{"compound": "Cr on B's site in free-standing monolayer h-BN", "method": "r2SCAN+rVV10", "most stable charge with Fermi level in mid gap [e]": 0.00}
{"compound": "Ru on Mo's site in free-standing monolayer 2H-MoSe2", "method": "dielectric-dependent range-separated hybrid r2SCAN", "most stable charge with Fermi level in mid gap [e]": 0.00, "highest stable charge [e]": 2, "lowest stable charge [e]": -1}
{"compound": "Pd on Pt's site in free-standing monolayer 1T-PtSe2", "method": "rev-vdW-DF2", "most stable charge with Fermi level in mid gap [e]": 0.00}
{"compound": "adsorbed Na atom (Na_ad) on free-standing monolayer 1T-SnS2", "method": "HSE06", "most stable charge with Fermi level in mid gap [e]": 1, "highest stable charge [e]": 1, "lowest stable charge [e]": 0.00}